DFT results

Calculations on Li2Mg2O3 [R-3m] with r2SCAN yield a net moment of 0.00 μB per atom.